- ordered Mg0.75Zn0.25O [No. 221], uniaxial strain ε = -4.5% along [111]: HSE06@PBE calculated band gap 4.12 eV
- ordered Sn0.25Si0.75 [No. 166], constrained to the GeSi3 lattice: DFT-PBEsol (remark: without LO-TO splitting) highest zone-center phonon frequency 554 cm-1